Compound & Space group & Theory & net spin moment [Bohr magnetons per atom] \\
\hline
tantalum oxide dichloride (TaOCl$_{2}$) & C2/m, #12 & HSE06+D3 & 0.00 \\